First-principles data

amorphous InGaZnO₄ (a-InGaZnO₄), O atom (bonded to 1 In, 1 Ga and 2 Zn; 3.38 Å from the defect) at interstitial H (charge -1; as H on metal; nearest metals Zn at 1.6 Å, In at 1.9 Å, Zn at 2.6 Å, Ga at 3.0 Å and In at 3.3 Å) by r2SCAN meta-GGA (remark: such values missed their lab check; a learned potential made the glass; usually not the lowest form at this charge) => ¹⁷O quadrupole coupling constant (C_Q) 3.28 MHz, η_Q 0.79